1. gaseous Ir(tfac)3, tfac: trifluoroacetylacetonato: PBE0-D3(BJ) r(Ir-O) between the central atom and the ligand 1.998 Å, IAO partial charge of the central Ir atom 1.29 e, QTAIM charge on the central Ir 1.68 e